Calculated properties

## Li2 Np1 O3 (space group Cmmm, no. 65)
DFT (r2SCAN) results
m_e*: 7.00 m₀

## Mg1 Se4 Y2 (space group I4̄2d, no. 122)
DFT (r2SCAN) results
m_e*: 0.88 m₀

## F3 In1 (space group R3̄c, no. 167)
DFT (r2SCAN) results
m_e*: 0.51 m₀

## Br6 Cl2 Mn3 Na2 (space group R3̄m, no. 166)
r2SCAN+U+rVV10 results
m_e*: 2.80 m₀